DFT results

Within ωB97M-V/SMD//B3LYP-D4 with no outer waters, the [Sn(NH₃)(H₂O)₄]²⁺ complex in water (roughly square pyramidal, singlet) is found to have a Wiberg index of the tin–ammine bond of 0.48, a lowest Sn–OH2 Wiberg bond index of 0.20 and a greatest Sn–Ow Wiberg index among the water ligands of 0.27.